Simulation summary

crystal, symmetry, case, method, result
Li-Mg-Pd-Sn compound LiMgPdSn, "F4̄3m, No. 216", -, PBEsol, density of states within about 0.2 eV of the Fermi level 0.266 states/eV per atom; mean Fermi velocity 9.763 10⁵ m/s; shear modulus (Hill average) 41.63 GPa; Young's modulus (Hill average) 107.1 GPa; elastic constant C11 108.8 GPa; elastic constant C12 70.73 GPa
HgCdAsCl, "P3m1, No. 156", -, PBE+D3(BJ), density of states within about 0.2 eV of the Fermi level 0.161 states/eV per atom; mean Fermi velocity 3.627 10⁵ m/s
barium tantalum oxide BaTaO₃, "Pm3̄m, No. 221", -, WC, density of states within about 0.2 eV of the Fermi level 0.240 states/eV per atom
MnP-type PtGe, Pnma, "+2% uniaxial strain along [010], other dimensions held", PBE, "density of states within about 0.2 eV of the Fermi level 0.289 states/eV per atom; energy relative to the unstrained cell 3.836 meV/atom; uniaxial stress, positive in tension 3.664 GPa"
hafnium tantalum niobium nitride HfTa₂NbN₄, "Cmmm, No. 65", -, PBEsol, density of states within about 0.2 eV of the Fermi level 0.383 states/eV per atom
WTaCN, "Pmm2, No. 25", +2% biaxial strain in the (001) plane, optB88-vdW, density of states within about 0.2 eV of the Fermi level 0.065 states/eV per atom
Ag-Cu-Al compound AgCuAl, "R3m, No. 160", -, r2SCAN, density of states within about 0.2 eV of the Fermi level 0.293 states/eV per atom; mean Fermi velocity 9.390 10⁵ m/s
ordered W₀.₅Mo₀.₅N, "P3m1, No. 156", -, r2SCAN, density of states within about 0.2 eV of the Fermi level 0.310 states/eV per atom